DFT results

crystal, case, functional, remark, result
tetragonal BaTiO₃(001) thin film (space group P4mm) with platinum (001) top and bottom electrodes shorted together, "17 cation planes thick, ending in TiO2, fcc Pt strained to fit the film, abrupt single-domain model, with Sn in place of all the outermost cations at its top interface, polarized toward the top interface, reached by spontaneous reversal from the opposite polarity, planes counted from the interface that the polarization points away from", r2SCAN+rVV10, not checked against measurements, layer-resolved density of states at E_F for cation layer 7 5.9e-06 per eV per cation; layer-resolved density of states at E_F for cation layer 8 6.8e-08 per eV per cation; layer-resolved density of states at E_F for cation layer 9 1.5e-06 per eV per cation; layer-resolved density of states at E_F for cation layer 10 8.5e-08 per eV per cation; layer-resolved density of states at E_F for cation layer 11 1.9e-05 per eV per cation; layer-resolved density of states at E_F for cation layer 12 4.3e-06 per eV per cation
ferroelectric Pca2_1 Hf₀.₅Zr₀.₅O₂(001) film sandwiched between Mo(110) electrodes under short-circuit conditions, "8 cation planes thick, ordered alloy, bcc Mo strained to fit the film, single domain, polarization counted from cubic fluorite, with Sn in place of all the outermost cations at its top interface, polarized toward the top interface, planes counted from the interface that the polarization points away from", r2SCAN+rVV10, not checked against measurements; an interface reacted, layer-resolved density of states at E_F for cation layer 7 0.015 per eV per cation; layer-resolved density of states at E_F for cation layer 8 0.13 per eV per cation
a shorted capacitor of polar (Pca21) Hf0.5Zr0.5O2 (001) between Ti-ended TiN(111) electrodes, "8 cation planes thick, ordered alloy, rock-salt TiN strained to fit the film, abrupt single-domain model, polarization counted from cubic fluorite, with Ta in place of the metal of the electrode's first plane at its top interface, polarized away from the top interface, planes counted from the interface that the polarization points away from", r2SCAN+rVV10, not checked against measurements; the film became distorted at an interface, layer-resolved density of states at E_F for cation layer 7 0.061 per eV per cation; layer-resolved density of states at E_F for cation layer 8 0.32 per eV per cation